{"compound": "La3 Sc2 Sn3", "space_group": "P63/mcm, hexagonal", "method": "r²SCAN", "electric field gradient V_zz at La [×10²¹ V/m²]": -9.57, "quadrupole asymmetry parameter for lanthanum": 0.47, "abs(C_Q) for La [MHz]": 47.7, "highest NQR transition frequency for La [MHz]": 9.98, "electric field gradient V_zz at Sc [×10²¹ V/m²]": -0.36, "quadrupole asymmetry parameter for scandium": 0.00}
{"compound": "As1 Ba1 Ge1 Ir2", "space_group": "I4mm, tetragonal", "method": "r²SCAN", "DOS at the Fermi level [per eV per atom]": 0.40}
{"compound": "Rb2NbI4Cl2", "space_group": "C2/m", "method": "r2SCAN+rVV10", "m_e* at 5° from [10−1] [m0]": 2.5, "electron mass 30° off the ab-plane normal [m0]": 4.2, "conduction-band effective mass along b [m0]": 7.0}
{"compound": "CoSn2", "space_group": "Cmce", "method": "r²SCAN", "average Bader charge of Co [e]": -0.41, "average Bader charge of Sn [e]": 0.21}
{"compound": "Eu2 N8 Si5", "space_group": "Pmn21, orthorhombic", "method": "r²SCAN", "m*_DOS (electrons) [m0]": 1.6, "effective density of states in the conduction band at 300 K [cm^-3]": 4.9e+19, "energy offset of the next same-spin conduction band [eV]": 0.11, "exchange splitting between the conduction band minima of the two spin channels [eV]": 0.73, "m_h* [m0]": 44, "hole density-of-states effective mass [m0]": 17}
{"compound": "Ga1 Mn2 Mo1", "space_group": "P4/mmm, tetragonal", "method": "r²SCAN", "CIE 1976 lightness": 76, "CIE a*": -3, "CIELAB yellow-blue coordinate b*": -1, "chroma in the CIE L*a*b* colour space": 3}
{"compound": "Mn1 Nb1 Ru2", "space_group": "Fm-3m, cubic", "method": "r²SCAN", "volume-specific absorption cross-section σ_abs/V of a small sphere in H₂O (400–700 nm) [μm²/μm³]": 7.2, "volume-specific absorption cross-section σ_abs/V of a small sphere in H₂O (700–1350 nm) [μm²/μm³]": 3.4}
{"compound": "Ag1 As1 Sn1 Te3", "space_group": "P21/m, monoclinic", "method": "r2SCAN+rVV10", "formation enthalpy [eV per atom]": -0.07}
{"compound": "Mn1 Pt3 Sb4 Sr2", "space_group": "P-4m2, tetragonal", "method": "r²SCAN", "total magnetic moment per atom [μB/atom]": 0.41}
{"compound": "Ge2 P6 Sr5", "space_group": "Pbam, orthorhombic", "method": "r2SCAN+rVV10", "m*_DOS (electrons) [m0]": 0.28, "effective density of states in the conduction band at 300 K [cm^-3]": 3.7e+18, "splitting between the lowest and second-lowest conduction bands [eV]": 0.20, "m_h* [m0]": 0.58, "hole density-of-states effective mass [m0]": 2.5, "300 K effective density of valence-band states N_V [cm^-3]": 1e+20}
{"compound": "Sb1 Se6 Te2", "space_group": "C2/m, monoclinic", "method": "r2SCAN+rVV10", "imaginary part of the interband dielectric function at 3 eV": 25, "imaginary part of the interband dielectric function at 5 eV": 5.9}
{"compound": "B3 C1 Nb3", "space_group": "Cmcm, orthorhombic", "method": "r²SCAN", "CIE 1976 lightness": 80, "CIE a*": 1, "CIELAB yellow-blue coordinate b*": 0.00, "chroma in the CIE L*a*b* colour space": 1}